Simulation summary

r²SCAN gives an O atom (bonded to 1 Ga and 2 Zn at 1.86 to 1.98 Å) in amorphous InGaZnO4 (defect-free, quenched sample 6) (remark: such values missed their lab check; a learned potential made the glass) a quadrupole coupling C_Q of ¹⁷O of -3.24 MHz and a field-gradient asymmetry η of 0.86.
LAK on r2SCAN geometries gives an O atom (neighbours Zn at 1.98 Å (which has 4 O), Zn at 2.00 Å (4 O), Zn at 2.06 Å (4 O), In at 2.17 Å (5 O); 2.73 Å from the defect) at an O vacancy (charge 0; the missing O was bonded to 3 In; nearest metals In at 1.8 Å, In at 1.9 Å, In at 2.7 Å, Zn at 3.0 Å and Zn at 3.3 Å) in amorphous In-Zn oxide (In:Zn = 1:1) (remark: such values missed their lab check; a learned potential made the glass) a quadrupole coupling C_Q of ¹⁷O of -2.12 MHz and a field-gradient asymmetry η of 0.61.
LAK on r2SCAN geometries predicts that an O atom (bonded to 4 In; 3.91 Å from the defect) at interstitial H (charge -1; as H on metal; nearest metals In at 1.9 Å, In at 1.9 Å, In at 2.7 Å, In at 2.7 Å and In at 3.4 Å) in amorphous In2O3 (remark: such values missed their lab check; a learned potential made the glass; usually not the lowest form at this charge; includes a lasting rearrangement of the glass) has a quadrupole coupling C_Q of ¹⁷O of -1.47 MHz.
LAK on r2SCAN geometries predicts that an O atom (bonded to 2 In and 1 Ga; 2.96 Å from the defect) at interstitial H (charge +1; as a hydroxyl; nearest metals In at 2.6 Å, In at 2.6 Å, Ga at 2.7 Å, In at 3.1 Å and Zn at 3.2 Å) in amorphous In-Ga-Zn oxide (In:Ga:Zn = 10:1:1) (remark: such values missed their lab check; a learned potential made the glass) has a quadrupole coupling C_Q of ¹⁷O of 4.84 MHz.